Computed values

## BaMn6O12 (space group C2/m)
r2SCAN+U results
electron effective mass: 8.30 m_e

## Cm2BrCl5 (space group Pm)
r2SCAN+rVV10 results
formation energy: -2.53 eV/atom

## LaPt2SnSb (space group P4/nmm)
DFT (r2SCAN) results
field gradient Vzz (Sb): 2.36 ×10²¹ V/m²
field gradient's asymmetry (Sb): 0.00
quadrupole coupling size (Sb): 30.9 MHz
highest NQR line (Sb): 9.28 MHz

## MoNi9Ga2 (space group P4/mmm)
DFT (r2SCAN) results
states at the Fermi level: 0.38 per eV per atom